Q: What does HSE12 give for CoMgMnPt (space group P-42m)?
A: The density of states within about 0.4 eV of the Fermi level is 0.302 states/eV per atom, the spin polarisation near the Fermi level is -23.17 % and the largest spin moment on one atom is 4.071 μB.

Q: What does r2SCAN meta-GGA give for Ir2Ti2Zn (space group P4/mbm) (on the lattice of Hf2Ir2Zn)?
A: The mean distance to the nearest neighbour is 2.757 Å and the mean distance from the Ti site to its 6 nearest neighbours is 2.716 Å.

Task: estimate the HSE06 hybrid DFT result for CoGe2Pt2Ti (space group P-6m2) (at 9 GPa).
Answer: calculated band gap 0.0 eV

Task: estimate the HSE06 hybrid DFT result for Co3O6Rb (space group C2/m).
Answer: largest spin moment on one atom 1.117 μB

Q: What does HSE06 hybrid DFT give for lithium zinc germanate (space group I-42m)?
A: The formation energy is -2.0 eV per atom.

Task: estimate the revTPSS result for Au3Sb (space group Pm-3m).
Answer: density of states within about 0.2 eV of the Fermi level 0.304 states/eV per atom and mean Fermi velocity 10.14 10⁵ m/s

Q: What does HISS give for In4PdSc5 (space group P4/mmm) (on the lattice of Sc5PdGe4)?
A: The density of states within about 0.2 eV of the Fermi level is 0.405 states/eV per atom.

Q: What does rev-vdW-DF2 give for an isolated sheet of Ge2SeTe?
A: The hole mass (harmonic mean over directions) is 0.118 m_e.

Q: What does HSE06@PBE give for CaPbSn2O6 (space group Pmm2) (at 6 GPa)?
A: The calculated band gap is 3.6 eV.

Task: estimate the r2SCAN meta-GGA result for Pt2CoPdNi4Si4 (space group Amm2).
Answer: density of states within about 0.4 eV of the Fermi level 0.333 states/eV per atom and energy relative to the I4mm order -6.171 meV/atom

Q: What does TM give for NiO (space group R-3m) (-0.75% uniaxial strain along [1-100]) (remark: doubtful)?
A: The mean electron effective mass is 0.98 electron masses.

Q: What does r2SCAN meta-GGA give for LuN2Zr (space group P4/mmm)?
A: The density of states within about 0.2 eV of the Fermi level is 0.212 states/eV per atom, the mean Fermi velocity is 9.353 10⁵ m/s, the shear modulus (Hill average) is 169.7 GPa, the Young's modulus (Hill average) is 407.4 GPa, the elastic constant C11 is 444.8 GPa and the elastic constant C12 is 138.6 GPa.